Computed values

According to PBEsol, B at the (11-21)[1-100] symmetric tilt grain boundary in hcp Ru (one solute atom per 0.84 nm²) (remark: the same calculation in r2SCAN missed its lab check) has an E_seg at the most stable segregation site, relative to an interstitial site in bulk Ru (negative if bound) of -0.35 eV.